* ZrSnO4 (space group C2): SevenNet-0 (machine-learned potential) volume 26.6 Å^3/atom
* CuSe (space group P4/nmm), +2.4% biaxial strain in the (001) plane: LDA softest optical mode frequency at q = 0 (negative if unstable) 93.56 1/cm
* InBSb2 (space group R3m): r²SCAN volume 26.3 Å^3/atom
* gallium aluminum arsenide Ga5AlAs6 (space group Cm): PET-OMat-S (machine-learned potential) VRH shear modulus G 38.44 GPa, Hill-averaged Young's modulus 94.98 GPa, VRH Poisson's ratio 0.236, hardness (Vickers, empirical estimate) 5.804 GPa, polycrystalline longitudinal sound velocity 4.810 km s⁻¹, polycrystalline shear wave velocity 2.829 km s⁻¹
* hafnium titanium oxide Hf3TiO8 (space group Amm2): PBEsol volume 10.5 Å^3/atom
* lithium niobium oxide Li4NbO4 (space group I4/m), under biaxial strain of +1% in the (001) plane: PBEsol out-of-plane strain normal to (001) -0.814 %
* antifluorite Mg2Sn: PBEsol softest optical mode frequency at q = 0 (negative if unstable) 192.4 1/cm
* NbW2CN2 (space group P-6m2), uniaxial strain ε = -2.4% along [0001]: PBEsol D(E) averaged from about 0.2 eV below to about 0.2 eV above EF 0.261 states/eV per atom